Computed values

1. reaction WH2(Cp)* → WH2* + (Cp)* on W(110): harmonic transition-state theory on optB88-vdW//rev-vdW-DF2 (remark: the same calculation in rev-vdW-DF2 missed its lab check on barriers; DFT didn't follow the whole path) log10 k_fwd (s⁻¹) at 200 °C -3.7, log10 k_fwd (s⁻¹) at 300 °C -1.1, log10 k_fwd (s⁻¹) at 400 °C 0.8, base-10 logarithm of the per-site reverse rate constant in s⁻¹ at 300 °C and unit coverages 0.5
2. O vacancy near the interface between monoclinic HfO2(001) and amorphous SiO2, HfO2 on top, 2.2 Å into the amorphous SiO2 from interface 1, total charge 0, reaction: Si-Si + H2O → Si-OH + H-Si: HISS (remark: one path at one site in one model; an end point may not be fully relaxed; not checked against measurements) reaction energy (negative = exothermic) -1.11 eV
3. Ge–Ge oxidation by H2O2(aq) in the GeF3-GeH3 cluster model of Ge, extra explicit H2O: 3, etchant: 1 mol/L, reaction type: multistep oxidation: LC-ωPBE-D3(BJ)/SMD//B3LYP-D4 (remark: this method missed its lab check) G(product complex) − G(separated reactants) at 25 °C -368.1 kJ/mol
4. aqueous-phase Ge–O bond-breaking reaction between HF and Ge(OH)3-OH, with 3 extra explicit water molecules and 1 M etchant, via an associative route: ωB97M-V/SMD//B3LYP-D4 (remark: this method missed its lab check) electronic energy change on forming the reactant complex from the isolated reactants -39.9 kJ/mol, electronic energy of the first saddle point (Ge–F bond making with 2 H transfers) relative to the separated-reactant asymptote -21.6 kJ/mol, electronic energy ΔE of the first intermediate (an adduct) with the separated reactants as zero -49.9 kJ/mol, electronic energy of TS2 (H transfer) relative to the separated reactants -50.0 kJ/mol, electronic energy of the addition intermediate Int2 relative to the separated-reactant asymptote -58.8 kJ/mol, third-intermediate (adduct) electronic energy relative to the reactants at infinite separation -59.4 kJ/mol
5. lone Ru atom on free-standing defective graphene with a two-atom vacancy: r2SCAN+rVV10 (remark: not checked against measurements; leaving the opening costs more) permeation barrier across the sheet, referenced to the landing site 1.41 eV
6. carbon-depositing step CNH2* → NH2* + C* on the (0001) face of cobalt: rev-vdW-DF2 (remark: this method missed its lab check) energy barrier for the surface reaction from the adsorbed initial state 1.62 eV
7. surface step Al(Me-amd)(C2H5)2* → Al(C2H5)2* + Me-amd* on the Al/Rh-terminated RhAl(110) surface, Me-amd: N,N'-dimethylacetamidinate: harmonic transition-state theory on RPBE//rev-vdW-DF2 (remark: only an estimate, as no saddle converged) base-10 logarithm of the per-site reverse rate constant in s⁻¹ at 300 °C and unit coverages 8.9, base-10 logarithm of the reactive sticking coefficient at 300 °C -13.3
8. gaseous dimethoxydimethylsilane (SiMe2(OMe)2), C atom (bonded to 3 H and O; one of 2 alike), free gas-phase molecule: RPBE ΔSCF on r2SCAN+rVV10 geometries C 1s BE (vs. E_vac, one-point calibration to experiment) 292.05 eV, C 1s binding energy shift relative to C bonded to 4 H in gas-phase CH4 1.20 eV
9. HCOOH(ads) → COOH(ads) + H(ads) on Mo(110) at an O precoverage of 6.2 nm⁻², A = 1.12 nm²: harmonic transition-state theory on rev-vdW-DF2 (remark: this method missed its lab check on clean surfaces' barriers; the barrier may be too high, as the path starts above the reactants' lowest state; the layer rearranges into a higher form than its reference, and a lower one may exist) base-10 logarithm of the per-site reverse rate constant in s⁻¹ at 300 °C and unit coverages 5.6
10. a-Si3N4 with 4.3 NH2/nm² and 4.3 NH/nm², PH3 adsorbed, supercell area of 1.16 nm²: r2SCAN+rVV10 (remark: not checked against measurements; one patch of a glass that a learned potential made; the slab has a lower form) adsorption energy for molecular (undissociated) adsorption, negative if favourable -0.34 eV
11. reaction Ru(PF3)5(g) + 15/2 N2H4(g) → Ru(s) + 15/2 N2(g) + 5 PH3(g) + 15 HF(g): RPBE//rev-vdW-DF2 (remark: this method missed its lab check, putting depositions too far uphill) reaction energy (electronic) 3.64 eV, ΔG at 200 °C with each gas at 1 bar -12.31 eV, ΔG at 300 °C with each gas at 1 bar -15.08 eV, ΔG at 400 °C with each gas at 1 bar -17.87 eV
12. MnP-type NiSi in Pnma, Zn on Ni's site: RPBE (remark: not checked against measurements) lowest principal elastic dipole moment (positive sign: defect expands the lattice) 4.1 eV, intermediate principal elastic dipole component (sign convention: positive = expansive) 6.9 eV, P1 (elastic dipole principal values ordered P1 ≥ P2 ≥ P3, positive for dilatation of the crystal) 8.1 eV
13. gas-phase ion-pair formation e⁻ + CoCl2(PMe3) → CoCl2⁻ + PMe3⁺ + e⁻: ωB97M-V//ωB97X-D3(BJ) (remark: not checked against measurements) thermochemical onset at 0 K 6.55 eV
14. bare Ge(100), with buckled dimers (p(2×2)), O atom (bonded to H and C, and to Ge of the surface) of intact adsorbed MeOH, coverage 0.78 per nm²: r2SCAN ΔSCF on r2SCAN+rVV10 geometries (remark: not checked against measurements) initial-state part of the O 1s shift (relative to O bonded to H and C in gaseous MeOH) 2.93 eV
15. a-InGaZnO4 (cooling rate 3 K/ps), O atom (bonded to 1 In, 1 Ga and 1 Zn; 2.71 Å from the defect) at an O vacancy holding one H (charge +1; as H on metal; the missing O was bonded to 2 In, 1 Ga and 1 Zn; nearest metals Ga at 1.6 Å, Zn at 2.0 Å, In at 2.2 Å, In at 2.6 Å and Zn at 3.3 Å): r²SCAN (remark: not checked against measurements; a learned potential made the glass; without the cell's charged background, about 0.2 eV higher per unit of positive charge; with the core hole its sign may differ) O 1s BE shift (initial state only) vs. mean O BE of the defect-free film 0.09 eV, change in the atom's initial-state O 1s binding energy on introducing the defect 0.30 eV
16. reaction CH2NH2* → CH2* + NH2* on Si/Ti-terminated C54-TiSi2(131) (axes a < b < c): optB88-vdW//rev-vdW-DF2 (remark: the same calculation in rev-vdW-DF2 missed its lab check) energy barrier for the surface reaction from the adsorbed initial state 0.88 eV